Q: What does HSE06 on r2SCAN geometries give for a Ga atom (bonded to 4 O at 1.84 to 1.90 Å) in amorphous InGaZnO4 of low density (4.75 g/cm³) (defect-free, quenched sample 5) (remark: such values missed their lab check; a learned potential made the glass)?
A: The ⁷¹Ga quadrupolar coupling constant C_Q is 23.4 MHz.

Q: What does DFT (r2SCAN) give for a Ga atom (bonded to 5 O; 2.42 Å from the defect) at an O vacancy (charge +2; the missing O was bonded to 3 Ga; nearest metals Ga at 2.3 Å, Ga at 2.4 Å, Ga at 2.7 Å, Ga at 3.0 Å and Ga at 3.3 Å) in amorphous Ga₂O₃ (a-Ga₂O₃) (remark: such values missed their lab check; a learned potential made the glass; the sign means little, as η is near 1)?
A: The ⁷¹Ga quadrupolar coupling constant C_Q is 16.6 MHz and the asymmetry ηQ of the quadrupole coupling tensor is 0.98.